Simulation summary

We ran r2SCAN on r2SCAN+rVV10 geometries on a freestanding HfO₂ membrane with (100) faces and 4 cation layers, derived from the polar oIII polymorph (Pca2_1) (polar axis [001], H₂O-covered surfaces (2 H₂O/25 Å² each)) (remark: not checked against measurements; sensitive to the arrangement of H) and found that its absolute value of the vacuum-level discontinuity across the film is 0.00 eV. When the iodine–thallium neutral-atom pair in isolation (classical trajectories on the repulsive branch of the lowest potential curve found, at the stated c.m. energy) is calculated with scalar-relativistic r2SCAN (remark: not checked against measurements), the σ_MT(E = 100 eV) is 6.10 Å², the σ_MT(E = 300 eV) is 4.01 Å², the σ_MT(E = 1000 eV) is 2.34 Å² and the σ_MT(E = 3000 eV) is 1.30 Å².